First-principles data

## the MnP-type NiSi(010) / 7 atomic planes of N-terminated rock-salt TiN(111) / bcc Mo(110) junction, listed from the bottom up, matched at 5:19:20 surface cells, strained by up to 3%, close-packed rows parallel
DFT-r2SCAN results
remark: an idealized interface; a lower structure may exist
net charge per unit area of the bottom NiSi from Bader analysis: 10.1 e/nm²
net Bader charge per unit area of the TiN: -20.2 e/nm²
Q_Bader/A of the upper Mo: 10.1 e/nm²

## 7 atomic planes of B1 TiN(111), Ti-terminated, between MnP-type NiSi(010) electrodes, bottom/middle/top, surface cell ratio 4:15:4, ε_max = 3.7%, in-plane rotation of close-packed rows between adjacent crystals 5° (lower interface), 5° (upper interface)
DFT-r2SCAN results
remark: an idealized interface
net charge per unit area of the bottom NiSi from Bader analysis: -7.0 e/nm²
net Bader charge per unit area of the TiN: 14.0 e/nm²
areal net Bader charge of the upper NiSi: -7.0 e/nm²

## MnP-type NiSi(010) / 7 atomic planes of N-terminated rock-salt TiN(111) / bcc W(110) junction, bottom-up layer order, 4:15:16 surface-cell ratio, up to 4.1% applied strain, close-packed rows parallel
DFT-r2SCAN results
remark: an idealized interface; a lower structure may exist
net charge per unit area of the bottom NiSi from Bader analysis: 7.5 e/nm²
net Bader charge per unit area of the TiN: -18.3 e/nm²
Q_Bader/A of the upper W: 10.8 e/nm²

## MnP-type NiSi(010) / 4 atomic planes of bcc Ta(110) / MnP-type NiSi(010) junction, bottom/middle/top, surface cell ratio 3:11:3, ε_max = 1.1%, in-plane rotation of close-packed rows between adjacent crystals 7° (lower interface), 7° (upper interface)
DFT-r2SCAN results
remark: an idealized interface; a lower structure may exist
net charge per unit area of the bottom NiSi from Bader analysis: -5.2 e/nm²
net charge per unit area of the Ta from Bader analysis: 10.4 e/nm²
areal net Bader charge of the upper NiSi: -5.2 e/nm²